First-principles data

Pt5NiZn4 (P4/mmm) was studied in PBEsol, where its V/N equals 13.8 Å3/atom.
LaMnCoP2 (lanthanum manganese cobalt phosphide) (F222) was studied in MACE-MPA-0 (machine-learned potential), where its G_Hill equals 46.16 GPa, its Young's modulus (Voigt–Reuss–Hill average) equals 119.4 GPa, its ν_H equals 0.293, its longitudinal sound velocity v_l (polycrystalline) equals 4.876 km s⁻¹, its v_t (polycrystal) equals 2.637 km s⁻¹ and its Debye temperature from elastic constants equals 349.6 K.
the Li-V-Rh-Tl compound LiVRhTl (F-43m) (in the unit cell of LiTaRhTl) was studied in LDA (remark: doubtful: the gap is so narrow that the bands may be inverted), where its hole effective mass m_h* harmonically averaged over directions equals 0.297 m_0.
Within HSE06+D3, C22H14N2 (P21/c) is found to have a calculated E_g of 2.91 eV.
Within LAK, PbAl2O4 (lead aluminum oxide) (P21/m) is found to have an electron band mass of 0.88 m_0.
the Ni-Ga-In compound Ni6Ga2In (C2/m) (in the unit cell of Ni6Ga2Al) was studied in r²SCAN, where its average nearest-neighbor distance equals 2.402 angstrom and its mean distance between the indium site and the 10 closest atoms equals 2.518 angstrom.
SrPb2Te3 (P-3m1) was studied in r²SCAN, where its calculated E_g equals 1.57 eV.
Within SevenNet-l3i5 (machine-learned potential), the Cr-Ir-Ni compound CrIr2Ni9 (P4/mmm) (in the unit cell of CrFe2Ni9) is found to have a K_0 of 277 GPa.
the Ce-Pt-In compound CePt4In (F-43m) (+2% biaxial strain parallel to (001)) was studied in OFR2, where its density of electronic states g(E) within roughly 0.2 eV on either side of the Fermi level equals 0.905 states/eV per atom.
Zn2GaAl3O8 (zinc gallium aluminum oxide) (Cm) was studied in PBEsol, where its electron band mass equals 0.30 m_0.
the Mn-Pt-Ni compound MnPt3Ni4 (P4/mmm) was studied in LDA (remark: not the ground state; doubtful: the cell isn't fully relaxed), where its elastic constant C13 equals 132.4 GPa, its elastic constant C33 equals 256.2 GPa, its elastic constant C44 equals 149.2 GPa, its max. atomic spin moment m_s equals 0.973 μB, its magnetocrystalline anisotropy energy (positive for an easy axis) equals 0.102 meV/atom and its K_u equals 1.353 MJ/m³.
ScInPbCl6 (P312) was studied in PBEsol, where its elastic constant C33 equals 14.59 GPa, its elastic constant C44 equals 6.81 GPa, its ν_H equals 0.370, its longitudinal sound velocity v_l (polycrystalline) equals 2.621 km s⁻¹, its v_t (polycrystal) equals 1.190 km s⁻¹ and its Debye temperature from elastic constants equals 127.6 K.
C16H4Br4N4 (P-1) was studied in r2SCAN+D4 (remark: doubtful), where its hole effective mass m_h* harmonically averaged over directions equals 1.032 m_0.
Pd2B (palladium boride) (I4/mcm) (in the unit cell of Co2B) was studied in r²SCAN, where its elastic constant C33 equals 1140 GPa, its elastic constant C44 equals 130.2 GPa, its ν_H equals 0.401, its longitudinal sound velocity v_l (polycrystalline) equals 8.799 km s⁻¹, its v_t (polycrystal) equals 3.581 km s⁻¹ and its Debye temperature from elastic constants equals 589.1 K.
CuAlSe2 (copper aluminum selenide) (P42/m) was studied in PET-OMat-S (machine-learned potential), where its elastic constant C44 equals 1.20 GPa, its ν_H equals 0.287, its longitudinal sound velocity v_l (polycrystalline) equals 2.259 km s⁻¹, its v_t (polycrystal) equals 1.235 km s⁻¹ and its Debye temperature from elastic constants equals 135.8 K.
Within SOGGA, B1 Cd1 H5 (C2/c) (-1.5% biaxial strain parallel to (001)) is found to have a hole effective mass m_h* harmonically averaged over directions of 0.780 m_0, an E(ε) − E(0) of 0.748 meV/atom and an avg. in-plane stress (+ = tension) of -0.616 GPa.
Within MACE-MPA-0 (machine-learned potential), Mg6WO8 (magnesium tungsten oxide) (Fm-3m) is found to have a V/N of 10.7 Å3/atom.
the Pd-Ni compound Pd2Ni (Pnma) (in the ferromagnetic phase) was studied in r2SCAN-L (remark: doubtful), where its total magnetic moment per atom equals 0.48 μ_B/atom.
Within SevenNet-l3i5+D3(BJ) (machine-learned potential), Cd4ZnSe5 (cadmium zinc selenide) (I-4) (-1.2% biaxial strain parallel to (001)) is found to have an E(ε) − E(0) of 0.976 meV/atom and an avg. in-plane stress (+ = tension) of -0.480 GPa.
Within RPA@r2SCAN, PbHgSe2 (lead mercury selenide) (P-3m1) is found to have a ΔE_f of -0.31 eV per atom.
Within MACE-MPA-0 (machine-learned potential), Ge1 Ni3 Si2 Ti3 (P-6) (remark: without LO-TO splitting) is found to have a highest Γ-point phonon frequency of 380 cm⁻¹.
Within PBEsol, ZrTi2MoZn2 (Cmmm) (+3% uniaxial strain along [001]) is found to have a V/N of 16.2 Å3/atom.
Al1 As3 In5 Sb3 (P3m1) was studied in PBEsol, where its G_Hill equals 23.60 GPa, its Young's modulus (Voigt–Reuss–Hill average) equals 61.19 GPa, its elastic constant C11 equals 85.46 GPa, its elastic constant C12 equals 35.31 GPa, its elastic constant C13 equals 28.92 GPa and its elastic constant C33 equals 93.73 GPa.
Ag2 C2 Cd1 O6 (P-3) was studied in DD-r2SCANH, where its calculated E_g^dir equals 5.460 eV.